First-principles data

Calculations on gaseous Sc(NH2)(OEt)2 (name: amidodiethoxoscandium) with G0W0@ωB97X-D3(BJ)//ωB97X-D3(BJ) (remark: not checked against measurements) yield a binding energy of occupied level 1 counted down from the HOMO, degenerate levels counted once of 9.0 eV, a binding energy of occupied level 2 counted down from the HOMO, degenerate levels counted once of 10.1 eV, a binding energy of occupied level 3 counted down from the HOMO, degenerate levels counted once of 10.3 eV, a binding energy of occupied level 4 counted down from the HOMO, degenerate levels counted once of 12.1 eV, a binding energy of occupied level 5 counted down from the HOMO, degenerate levels counted once of 13.1 eV and a binding energy of occupied level 6 counted down from the HOMO, degenerate levels counted once of 13.5 eV.
With r2SCAN ΔSCF, we obtain for V_O-Be_Ga in β-gallium(III) oxide (charge -1, on the O site with 3 Ga at 1.84 to 1.94 Å and the Ga site with 6 O at 1.94 to 2.07 Å, atom: Be with 3 O at 1.58 to 1.61 Å, part of the defect) (remark: such values missed their lab check, which had only other elements; functionals differ on Be's initial-state shifts) an initial-state contribution to the Be 1s core-level shift relative to substitutional Be on the Ga site in charge state -1 of 0.43 eV and a final-state contribution to the Be 1s core-level shift relative to Be on the Ga site in charge state -1 of 0.18 eV.
Calculations on a surface Si atom (bonded to Cl, 2 Si and Ge; 3.4 Å below the adsorbate-free surface's top heavy atom) beside intact adsorbed RuO4 on Cl-terminated Si₀.₅Ge₀.₅(100)-(2×1) (one Cl per dimer atom) (surface coverage 0.82 nm⁻²) with r2SCAN on r2SCAN+rVV10 geometries (remark: one random arrangement of the alloy; at best metastable, as a reacted form is lower; a bond of the surface opens) yield a ground-state Bader charge of Si of 0.53 e and a final-state Bader charge of Si, including the core-hole charge of -0.39 e.
With r2SCAN, we obtain for an In atom (bonded to 6 O; 2.80 Å from the defect) at an O vacancy holding two H (charge 0; as two H on metals; the missing O was bonded to 3 In and 1 Zn; nearest metals In at 2.0 Å, Zn at 2.3 Å, In at 2.5 Å, In at 2.5 Å and Zn at 2.6 Å) in amorphous In-Ga-Zn-O (In:Ga:Zn = 2:1:3) (remark: such values missed their lab check, which had only other elements; a learned potential made the glass) an indium-115 quadrupolar coupling C_Q of -212 MHz and an asymmetry parameter of the nuclear quadrupole interaction of 0.53.
With LDA, we obtain for layered hexagonal AlN co-doped with 16.7 cat% Mg and 16.7 cat% Si, held flat (in-plane cell vectors of the wurtzite phase's (0001) plane scaled by 0% biaxial strain, one special quasi-random Al₃₂Mg₈Si₈N₄₈ cell) (remark: not checked against measurements) an energy relative to the wurtzite film of 401.0 meV per formula unit.
Calculations on (Y, Cl)-codoped Pbcn ZrO₂ with 6.25% of the cations replaced by Y and 3.12% of the anions by Cl (cell and ions relaxed to zero stress, single Zr₃₀Y₂O₆₂Cl₂ SQS cell) with HSE06 on r2SCAN+rVV10 geometries (remark: not checked against measurements) yield an energy of the highest filled state with respect to the polar Pca2_1 phase's, with the anions as the alignment reference of -0.24 eV and a CBM relative to the polar Pca21 phase's CBM, anion-aligned of 0.14 eV.
Calculations on Ca-substituted GaSb (F-43m, 3.12% Ca occupancy on the Ga site, 5.5×10²⁰ cm⁻³) (neutral dopants in periodic images, cell of undoped host at r2SCAN+rVV10, 3m, no SOC) with r2SCAN (remark: not checked against measurements; another form is close in energy, and other methods may prefer it) yield a dopant scattering strength for holes 0.30 eV from the band edge at scattering vector 0.52 Å⁻¹, as rms matrix element times cell volume of 87 eV Å³.
With rev-vdW-DF2, we obtain for CH₃CH(CH₃)OH* dissociation to CH₃C(CH₃)OH* + H* on F/Mo(110) with 10.7 F atoms/nm² (slab area 1.12 × 10⁻¹⁴ cm² per cell) (remark: this method missed its lab check on clean surfaces' barriers; the layer has a lower arrangement that the search missed; the barrier may be too high, as the path starts above the reactants' lowest state; the barrier may be too low, as DFT didn't follow the whole path; any barrier to entering the layer is left out) an apparent activation energy relative to the gas-phase reactant of 0.13 eV.
With optB88-vdW//rev-vdW-DF2, we obtain for the CH₃CH(CH₃)OH* → CH₃CH(CH₂)OH* + H* step on the (0001) facet of Ru precovered with 0.6 p-cymene per nm² (1.59 nm² cell, cymene: p-cymene) (remark: the same calculation in rev-vdW-DF2 missed its lab check on clean surfaces' barriers; the clean surface's cell may differ in width) a transition-state destabilization relative to the clean surface, both energies referenced to the gas (positive = less stable) of 0.12 eV.
Calculations on the gas-phase protolysis Ni(CH2CHCH2)Cp + PH3 → Ni(PH2)Cp + CH3CHCH2 with ωB97M-V//ωB97X-D3(BJ) (remark: this method missed its lab check on activation energies) yield an activation enthalpy at 298 K relative to the separated reactants on the singlet surface of 80.1 kJ mol⁻¹.
With ωB97M-V/SMD//B3LYP-D4, we obtain for In–As oxidation by H₂O₂(aq) in InAs modeled as the In(OH)₂(H₂O)-AsH₂ cluster (explicit solvation by 4 extra waters, 1 molar etchant, oxidation in more than one elementary step) (remark: this method missed its lab check; includes the metal's uptake of water; the metal may hold too few waters) a ΔG(separated reactants → reactant complex) at 25 °C of -20.8 kJ mol⁻¹, a relative free energy of intermediate 1 from the separated reactants, post oxidant splitting, bond intact and no new group except water on the metal, 25 °C of -247.7 kJ mol⁻¹, a free energy at 25 °C of the second activated complex (2 hydrogen transfers) relative to the sum of the individual reactant free energies of -236.0 kJ mol⁻¹, a relative free energy of the second intermediate (reference: separated reactants), bond not yet broken, oxidant already split, no new ligand apart from water on the metal, 25 °C of -271.1 kJ mol⁻¹ and a Gibbs free energy of the product complex relative to the separated reactants at 25 °C of -281.9 kJ mol⁻¹.
With LDA, we obtain for cubic rocksalt (B1) Al₀.₆₇Sc₀.₃₃N with calcium and hafnium substituting 4.17% and 4.17% of the cations, respectively (cell and ions relaxed to zero stress, single Al₂₈Sc₁₆Hf₂Ca₂N₄₈ SQS cell) (remark: the same calculation in r2SCAN+rVV10 missed its lab check) a ΔE relative to wurtzite of -4.4 meV per formula unit.
Calculations on gaseous Sb(vinyl)Cl2 (name: dichloro(vinyl)antimony) with G0W0@ωB97X-D3(BJ)//ωB97X-D3(BJ) (remark: not checked against measurements) yield a binding energy of occupied level 2 counted down from the HOMO, degenerate levels counted once of 10.9 eV, a binding energy of occupied level 3 counted down from the HOMO, degenerate levels counted once of 11.4 eV, a binding energy of occupied level 4 counted down from the HOMO, degenerate levels counted once of 11.8 eV, a binding energy of occupied level 5 counted down from the HOMO, degenerate levels counted once of 12.4 eV, a binding energy of occupied level 6 counted down from the HOMO, degenerate levels counted once of 12.8 eV and a binding energy of occupied level 7 counted down from the HOMO, degenerate levels counted once of 13.5 eV.
Calculations on the Brᵢ defect in Ni (nickel) in Fm3̄m (ferromagnetic, energetically preferred site, dissolution of Br from HBr with H₂ liberated) with PBEsol on rescaled RPBE geometries (remark: not checked against measurements; the small cell strains the interstitial, raising its energy) yield a dissolution energy neglecting zero-point vibrations of 6.63 eV and a solution energy including RPBE zero-point energy of 6.65 eV.
Calculations on the reaction of H₃PO₄ with Ga(OH)₂(H₂O)–AsH₂ (model compound for GaAs) that cleaves the Ga–As linkage in aqueous solution (3 extra explicit H2O, [etchant] = 1 M, incoming ligand coordinates to the metal first) with LC-ωPBE-D3(BJ)/SMD//B3LYP-D4 (remark: this method missed its lab check; includes the metal's uptake of water; the metal may hold too few waters) yield a Gibbs free energy of the product complex relative to the separated reactants at 25 °C of -15.4 kJ mol⁻¹.
Calculations on C_O-C_O in α-aluminum oxide in R3̄c (charge -1, spin 1/2, about C1 symmetry, nucleus: O with 4 Al at 1.87 to 1.93 Å, 2.81 Å from the atom with the most spin) with HSE06 yield a p-orbital spin population in the atom's PAW sphere of 0.011 electrons.
With HSE06, we obtain for the Tc_Ti defect in rutile titanium dioxide in P4₂/mnm (charge -1, spin 1, about D2h symmetry, nucleus: Ti with 6 O at 1.92 to 1.98 Å, 3.6 Å from the atom with the most spin, mean of 4 alike) (remark: hardly checked against measurements for such a metal; much of the isotropic part may be the PAW potential's error; the orbital term is left out, and may be large) a ⁴⁷Ti principal hyperfine coupling constant (smallest in magnitude) of 0.16 MHz, a ⁴⁷Ti principal hyperfine coupling constant (intermediate in magnitude) of 0.34 MHz, a ⁴⁷Ti hyperfine matrix eigenvalue with the largest absolute value of 0.51 MHz and a core spin-polarisation contribution to the ⁴⁷Ti Fermi contact term of 0.05 MHz.
With DD-r2SCAN, we obtain for Siᵢ-Au_Si in Si (silicon) (net spin moment: 1 μB for charge 0, 0 μB for charge -1, metastable defect configuration for charge -1) (remark: it has rearranged away from the named sites; one charge is never the lowest (negative U); such values missed their lab check) a PL band width W(0 K) for electron capture by the 0 state of 0.04 eV and an emission linewidth at 0 K for hole capture by the -1 charge state of 0.04 eV.
Calculations on the reaction Hf(HI)NI3* → HfNI3* + HI* on Hf/N-terminated HfN(100) with harmonic transition-state theory on optB88-vdW//rev-vdW-DF2 (remark: the same calculation in rev-vdW-DF2 missed its lab check on barriers; freeing the products takes more than this barrier; only an estimate, as no saddle converged; a reactant or product has no intact minimum) yield a base-10 logarithm of the forward reaction rate constant in s⁻¹ at 200 °C of 9.5, a base-10 logarithm of the forward reaction rate constant in s⁻¹ at 300 °C of 10.0 and a base-10 logarithm of the forward reaction rate constant in s⁻¹ at 400 °C of 10.4.
With PBEsol, we obtain for zinc blende Al0.67Sc0.33N with C on 4.17% of the anion sites and O on 4.17% of the anion sites (stress-free, one quasi-random Al32Sc16C2N44O2 cell) (remark: not checked against measurements) a ΔE relative to wurtzite of 116.3 meV per formula unit.
Calculations on the reaction O-H* + Y(MeCp)3 → O-Y(MeCp)2* + MeCpH (first ligand exchange) on hydroxylated bixbyite Y2O3(111), with 3.1 bridging OH per nm² (1.94 nm² cell) with r2SCAN+rVV10 yield a Bader charge on the reacting O atom in the transition state of -1.38 e, a Bader charge on the reacting H atom in the transition state of 0.36 e and a Bader charge on the reacting Y atom in the transition state of 2.01 e.
With r2SCAN, we obtain for GaN (space group P63mc) with 1.39% Sn occupancy of the N sites (6.1×10²⁰ Sn atoms per cm³) (without spin-orbit coupling, periodic arrangement of neutral dopant atoms, undoped bulk r2SCAN cell dimensions) (remark: not checked against measurements) a projection of the CBM state onto Sn of 0.5 % and a conduction-band-edge spin splitting ΔEc (minority − majority) of 0.008 eV.
With RPBE on r2SCAN geometries, we obtain for Ir diffusion by exchange with a vacancy in RuSi (ruthenium monosilicide) in Pm3̄m (substitutional on the Si site, paired with V_Si) (remark: not checked against measurements; an upper bound; activation energies built on it missed their lab check) an Em (3D) of 1.68 eV and a highest transition-state energy among the impurity hops, referenced to the ground-state impurity–vacancy complex of 1.44 eV.
With HSE06-D3(BJ)//r2SCAN+rVV10, we obtain for the ligand transfer F* + SiCl3(CH3) → Cl* + SiFCl2(CH3), which hands Cl to a top Zn atom (originally bonded to 5 F) on ZnF2(110) (1.65 nm² cell) (remark: not checked against measurements) an energy of the deepest well located, relative to the separated reactants of -1.75 eV and a ΔE (most strongly bound state found → separated products) of 1.04 eV.